Crystal  Symmetry  Theory  Atomic volume [Å^3/atom]
Cu1 Na2 O8 S2  C2/m  r2SCAN+U  13.0